DFT results

[r2SCAN+rVV10] CdTe, point defect Ge(Cd): distance from the Ge atom to its nearest neighbour, Te (charge +2) = 2.65 Å, displacement of the Ge atom from the lattice site (charge +2) = 0.00 Å